r2SCAN+rVV10 predicts that P-6m2 MoP(10-10) on P21/c Ba3As14(001) has a shortest interatomic distance across the interface of 2.33 Å and an interface dipole Δ of 0.68 eV.
r2SCAN+rVV10 predicts that the Ru<sub>5</sub>Si<sub>3</sub>(110)/SrH<sub>2</sub>(100) interface has a shortest interatomic distance across the interface of 1.66 Å and an interface dipole Δ of 1.56 eV.